CaTi2O4 in Cmcm, No. 63 / r²SCAN+rVV10 / net magnetic moment: 0.0 μB per atom
GaThSbO6 in P312, No. 149 / DFT (r2SCAN) / shear modulus: 72 GPa / Young's modulus: 191 GPa